r²SCAN gives interstitial copper (Cu_i) in zinc-blende GaSb (space group #216) (charge state +1) a distance from Cu to Ga (the 3 nearest Ga) of 2.59 Å, a stretching force constant between Cu and Ga (the 3 nearest Ga) of 1.6 eV/Å², a distance from Cu to Sb (the 3 nearest Sb) of 2.64 Å and a stretching force constant between Cu and Sb (the 3 nearest Sb) of 2.8 eV/Å².